DFT results

## CIrMgMnRu (Pmmm, no. 47)
r²SCAN results
remark: not the ground state
formation energy per atom: -0.16 eV per atom

## FeRh8 (I4/mmm, no. 139), 4 GPa
SevenNet-l3i5 (machine-learned potential) results
mean atomic volume: 13.7 Å³ per atom

## Al4O12Ti2Zr (R-3, no. 148), [11-20] axis strained uniaxially by +3%
GGA-PBEsol results
reciprocal of the direction-averaged inverse hole effective mass: 1.307 m_0
strain energy per atom: 7.814 meV per atom
σ_uniaxial (tensile > 0): 8.589 GPa

## InBiSb2S3Te3 (Pm)
HSE06+D3(BJ) results
onset energy of strong light absorption (abs. coeff. 10/μm): 1.471 eV
R(589 nm): 52.35 %
index of refraction n for 589 nm light: 5.359
absorption index k at 589 nm: 2.133
index of refraction n for 193 nm light: 1.115
absorption index k at 193 nm: 1.660